Simulation summary

DFT-HSE06 gives the (11-20) surface of TiCuAl2 (space group R-3m) (5.6 Å film) a theoretical band gap of 0.00 eV. LC-ωPBE gives Cd3ZnS3Te (space group P1) a theoretical band gap of 5.91 eV. PBEsol+D3(BJ) gives Li2SrSnSe4 (space group I-42m) a theoretical band gap of 1.73 eV. evGW0@PBEsol predicts that ZnCd3Ge4N8 (space group P1) has a theoretical band gap of 2.21 eV. DFT-PBEsol gives Lu4SeS3 (space group Pm-3m) a theoretical band gap of 0.00 eV. DFT-r2SCAN predicts that the (010) surface of triiron boride (Fe3B) (space group Pnma) (6.5 Å film) has a theoretical band gap of 0.00 eV. DFT-HSE06 predicts that Tl2VCl5F (space group I4mm) has a theoretical band gap of 1.93 eV. HSE12 gives K2NiTe2 (space group C2/m) a theoretical band gap of 1.55 eV. DFT (LDA) gives the (100) surface of BaIrNiSi2 (space group I-4m2) (8.0 Å film) a theoretical band gap of 0.00 eV. PBEsol+DMFT gives inverse trirutile Cr2WO6 (space group P42/mnm) (remark: not the ground state) a theoretical band gap of 1.57 eV. SCAN+rVV10 predicts that MnRu2Al5 (space group I4/mmm) has a theoretical band gap of 0.00 eV. DFT-PBEsol predicts that the (100) surface of ZrInTe (space group I4/mmm) (6.0 Å film) has a theoretical band gap of 0.00 eV. DFT (LDA) gives a thin film exposing the (100) face of YPd2Ga (about 7 Å thick) a theoretical band gap of 0.00 eV. BEEF-vdW gives CoNi2Si3 (space group P21/m) a theoretical band gap of 0.00 eV. DFT-HSE06 predicts that the (010) surface of Sr2IrGa2 (space group C2/m) (4.3 Å film) has a theoretical band gap of 0.00 eV. DFT (LDA) predicts that a 2D slab of ScHfTe4 (space group P2/m) (1 layer) has a theoretical band gap of 0.00 eV.